Computed values

HSE06 on r2SCAN geometries run on InGaZnO4 (amorphous, low density, 5.24 g/cm³), Zn atom (bonded to 3 O at 1.86 to 1.93 Å), defect-free, quenched sample 1 (remark: such values missed their lab check; a learned potential made the glass) finished: zinc-67 quadrupolar coupling C_Q = 50.9 MHz
HSE06 on r2SCAN geometries run on a-In–Ga–Zn–O with cation ratio In:Ga:Zn = 1:3:6, Zn atom (bonded to 4 O at 1.89 to 2.03 Å) (the lower in coupling of 2 such), defect-free, quenched sample 3 (remark: such values missed their lab check; a learned potential made the glass) finished: zinc-67 quadrupolar coupling C_Q = -23.3 MHz
LAK on r2SCAN geometries run on amorphous In-Zn-O with In:Zn = 1:1, Zn atom (bonded to 4 O; 3.67 Å from the defect) at an O vacancy holding one H (charge +1; as H on metal; the missing O was bonded to 4 In; nearest metals In at 2.1 Å, In at 2.2 Å, In at 2.2 Å, In at 2.4 Å and Zn at 3.5 Å) (remark: such values missed their lab check; a learned potential made the glass) finished: zinc-67 quadrupolar coupling C_Q = 22.6 MHz
r2SCAN run on amorphous In-Zn oxide (In:Zn = 1:3), Zn atom (bonded to 4 O; 2.56 Å from the defect) at interstitial H (charge -1; as a hydroxyl; nearest metals Zn at 2.4 Å, In at 2.5 Å, Zn at 2.6 Å, In at 2.6 Å and Zn at 2.8 Å) (remark: such values missed their lab check; a learned potential made the glass; metals trap two of the electrons, and in HSE06 such forms are almost never as stable as charge +1; includes a lasting rearrangement of the glass) finished: zinc-67 quadrupolar coupling C_Q = 14.7 MHz, electric field gradient asymmetry parameter = 0.49
LAK on r2SCAN geometries run on amorphous In-Ga-Zn oxide (In:Ga:Zn = 3:1:2), Zn atom (bonded to 4 O; 3.75 Å from the defect) at an O vacancy (charge 0; the missing O was bonded to 3 In; nearest metals In at 1.3 Å, In at 1.9 Å, In at 2.6 Å, In at 3.6 Å and Zn at 3.8 Å) (remark: such values missed their lab check; a learned potential made the glass) finished: zinc-67 quadrupolar coupling C_Q = -27.7 MHz
LAK on r2SCAN geometries run on amorphous Ga-Zn-O with Ga:Zn = 1:2, Zn atom (bonded to 4 O at 1.92 to 2.04 Å), defect-free, quenched sample 2 (remark: such values missed their lab check; a learned potential made the glass) finished: zinc-67 quadrupolar coupling C_Q = 19.3 MHz
r2SCAN run on amorphous In-Ga-Zn oxide (In:Ga:Zn = 1:3:2), Zn atom (bonded to 5 O; 3.90 Å from the defect) at an O vacancy holding two H (charge 0; as two H on metals; the missing O was bonded to 2 In and 1 Ga; nearest metals In at 1.8 Å, Ga at 1.8 Å, In at 2.3 Å, Ga at 3.1 Å and Ga at 3.2 Å) (remark: such values missed their lab check; a learned potential made the glass) finished: zinc-67 quadrupolar coupling C_Q = -13.5 MHz, electric field gradient asymmetry parameter = 0.29
LAK on r2SCAN geometries run on a-In–Ga–Zn–O with cation ratio In:Ga:Zn = 1:1:4, Zn atom (bonded to 4 O; 2.59 Å from the defect) at interstitial H (charge +1; as a hydroxyl; nearest metals Zn at 2.3 Å, Zn at 2.4 Å, Zn at 2.4 Å, Zn at 2.6 Å and Zn at 2.7 Å) (remark: such values missed their lab check; a learned potential made the glass; includes a lasting rearrangement of the glass) finished: zinc-67 quadrupolar coupling C_Q = 27.7 MHz
r2SCAN run on amorphous In-Ga-Zn oxide (In:Ga:Zn = 1:1:2), Zn atom (bonded to 4 O; 3.76 Å from the defect) at interstitial H (charge -1; as a hydroxyl; nearest metals Ga at 2.5 Å, In at 2.7 Å, Ga at 2.8 Å, In at 3.0 Å and Zn at 3.1 Å) (remark: such values missed their lab check; a learned potential made the glass; the structure isn't a minimum in HSE06; metals trap two of the electrons, and in HSE06 such forms are almost never as stable as charge +1; includes a lasting rearrangement of the glass) finished: zinc-67 quadrupolar coupling C_Q = 17.3 MHz, electric field gradient asymmetry parameter = 0.42